Simulation summary

According to HSE06, TlCuHfS3 (Pnma, no. 62) has a calculated energy gap of 1.60 eV. According to HSE06, ZrO(O2) (P21/m, no. 11) has a calculated energy gap of 5.29 eV.